Simulation summary

(001)-oriented monoclinic HfO2 after surface hydroxylation (7.6 × 10¹⁴ OH/cm² in bridging sites), surface Hf atom (bonded to 6 O, and to N of the adsorbate; 1.2 Å below the adsorbate-free surface's top heavy atom) beside intact adsorbed NF3, coverage = 0.95/nm2
functional: HSE06 ΔSCF on r2SCAN+rVV10 geometries
remark: its lab check passed, but had no case like this; at best metastable, as a reacted form is lower; less sure for a transition metal in a compound
Hf 4f7/2 chemical shift referenced to the substrate's own Hf 4f7/2 line: 0.04 eV